1. C$_{12}$H$_{12}$CdI$_2$N$_6$ (space group P$\bar{1}$, triclinic), (001) face, top layer I, then Cd, from the bulk band edges: HSE ionization energy 7.0 eV
2. K4SrU3O12 (space group Im-3m), (100) surface, ending in half a plane of K4O2 over O, from the bulk band edges: r²SCAN ionization energy 4.2 eV
3. C8H7CoN3O2S2 (space group P-1), (011) surface, ending in S over C, from the bulk band edges: HSE ionization energy 6.7 eV
4. SnFeAg$_2$Se$_4$ (space group Pmn2$_1$, orthorhombic), (010) face, top layer 2 Se, then 2 Ag, from the bulk band edges: r²SCAN+rVV10 ionization energy 5.1 eV
5. TiLaSbO$_6$ (space group P$\bar{3}$1c, trigonal), (10$\bar{1}$0) face, top layer half a plane of La$_2$O$_4$, then TiSb, from the bulk band edges: HSE ionization energy 7.7 eV
6. SrAl2S4 (space group Fddd), (010) surface, ending in half a plane of Sr over S, from the bulk band edges: r²SCAN ionization energy 6.2 eV
7. Ba2GeAs2 (space group P21/c), (001) surface, ending in Ge over Ba, from the bulk band edges: HSE ionization energy 3.3 eV
8. HfSr$_6$O$_8$ (space group Fm$\bar{3}$m, cubic), (210) face, top layer O, then 2 Sr (out of Sr$_4$O$_2$) and O, from the bulk band edges: r²SCAN ionization energy 4.1 eV